| compound | method | remark | result |
|---|---|---|---|
| adsorbed CH4 on the Al-terminated γ-TiAl(110) surface | rev-vdW-DF2 | this method missed its lab check | adsorption energy (negative if bound) -0.11 eV |
| HCHO adsorbed on the (131) surface of C54-phase TiSi2 with mixed Si/Ti termination (lattice parameters a < b < c) | optB88-vdW//rev-vdW-DF2 | the same calculation in rev-vdW-DF2 missed its lab check | adsorption energy (negative if bound) -2.35 eV; formation energy (against CH4(g), H2O(g) and H2(g)) -0.08 eV |